First-principles data

crystal & space group & case & functional & R at 589 nm [%] & refractive index at a wavelength of 589 nm & extinction coefficient κ (λ = 589 nm) & refractive index at a wavelength of 193 nm & extinction coefficient κ (λ = 193 nm) \\
\hline
Cu2MnGeS4 & I-42m & +2% biaxial strain in the (001) plane & GGA-PBEsol & 33.80 & 3.369 & 1.125 & 1.944 & 1.569 \\